the titanium tin selenide TiSnSe$_4$ (space group P2/m, no. 10) was studied in r2SCAN (remark: doubtful: it includes the strain energy of another functional's geometry), where its energy of formation equals -0.78 eV/atom.